Computed values

* amorphous InGaZnO4 (cooled at 3 K/ps), O atom (neighbours Ga at 1.88 Å (which has 4 O), Ga at 2.00 Å (3 O), Zn at 2.08 Å (4 O), Zn at 2.30 Å (4 O); 2.47 Å from the defect) at an O vacancy (charge 0; the missing O was bonded to 2 Ga and 2 Zn; nearest metals Ga at 1.5 Å, Zn at 1.8 Å, Zn at 1.9 Å, Ga at 2.4 Å and Zn at 3.5 Å): r2SCAN with half a core hole (remark: such values missed their lab check; a learned potential made the glass) O K-edge XAS onset shift vs. the same atom in the defect-free structure -0.21 eV, O K-edge NEXAFS centroid shift referenced to the same atom without the defect -0.48 eV